First-principles data

When a vacuum-separated Hf₀.₅Zr₀.₅O₂ (211) slab containing 5 cation planes and constructed from the antipolar orthorhombic structure (space group Pbca) (indices in the a, b, c = 10.0, 5.2, 5.1 Å setting, Hf/Zr alternating plane by plane, adsorbate-free) is calculated with one-shot HSE06 on r2SCAN+rVV10 orbitals and geometries (remark: not checked against measurements; the k-mesh can miss a band edge), the electron affinity χ referenced to the bulk CBM on the side with the higher vacuum level is 2.57 eV and the Eea relative to the bulk conduction-band edge (face with the lower vacuum energy) is 2.52 eV.